First-principles data

tetragonal lead titanate [No. 99] was studied in GW (G0W0 from PBE), where its calculated VBM–CBM gap equals 3.3 eV.